Simulation summary

HSE run on Ho2GeCl2 [#164] finished: ΔEf = -1.80 eV/atom
r²SCAN run on cubic perovskite strontium metasilicate finished: ΔEf = -2.99 eV/atom [observed: SrSiO3 (C2/c): formation enthalpy = -1633.9 kJ/mol (298 K)]
r²SCAN run on Lu3Ir7B2 [R-3m] finished: ΔEf = -0.79 eV/atom
HSE run on Y4CuTe3 [R-3m] finished: ΔEf = -1.16 eV/atom
r²SCAN run on Ge5Se6 [#12] finished: ΔEf = -0.15 eV/atom
r²SCAN run on Nb5Al2C3 [#166] finished: ΔEf = -0.62 eV/atom
r2SCAN+U run on CaCoSi2O6 [C2/c] finished: ΔEf = -2.89 eV/atom
vdW-DF-cx run on ordered Cd0.5Zn0.5GeAs2 [#82] finished: ΔEf = -0.08 eV/atom
HSE06+D3 run on AgZn2InTe4 [#121] finished: ΔEf = -0.41 eV/atom
r²SCAN run on Ag3AuTe2 [#214] finished: ΔEf = -0.10 eV/atom
r²SCAN run on CsGaS3 [#14] finished: ΔEf = -1.00 eV/atom
r2SCAN+U run on K4Ni3O6 [#12], spin polarisation off finished: ΔEf = -1.26 eV/atom
r²SCAN run on Mg2CdN2 [#139] finished: ΔEf = -0.41 eV/atom
r2SCAN+rVV10 run on Cs3MgH5 [#140] finished: ΔEf = -0.35 eV/atom
r2SCAN+rVV10 run on BaCuTeF [#129] finished: ΔEf = -2.16 eV/atom
r²SCAN run on CaFeTeO6 [C2] finished: ΔEf = -1.79 eV/atom